Calculated properties

formula & system & method & remark & ¹⁸³W hyperfine tensor principal value of smallest magnitude [MHz] & tungsten-183 principal hyperfine parameter (middle by magnitude) [MHz] & largest-magnitude principal value of the ¹⁸³W hyperfine tensor [MHz] \\
\hline
beta-gallium(III) oxide & tungsten dopant on a gallium site, charge 0, spin 3/2, on the Ga site with 6 O at a mean 2.00 Å, about Cs symmetry, nucleus: W with 6 O at 2.07 to 2.14 Å, part of the defect and with the most spin & DFT-HSE06 & transition-metal guests' couplings missed their lab check; much of the isotropic part may be the PAW potential's error; the PAW potential made test molecules' isotropic parts too large; the orbital term is left out, and may be large; the isotropic part lacks core polarization; in a test radical the isotropic part was over 25% off the all-electron value & -155 & -158 & -158 \\